DFT results

Task: estimate the PBEsol ΔSCF on r2SCAN+rVV10 geometries result for a surface Hf atom (bonded to 5 O, and to N of the adsorbate; 0.8 Å below the adsorbate-free surface's top heavy atom) beside intact adsorbed NH3 on bare monoclinic HfO2(001) (coverage 0.95 per nm²) (remark: its lab check passed, but had no case like this; the surface is metastable, as it has a lower form; its calibration, in a metal, may not carry over; less sure for a transition metal in a compound).
Answer: Hf 4f7/2 core-level binding energy (CLBE, from the surface's pre-adsorption vacuum level, aligned to one measured peak) 21.78 eV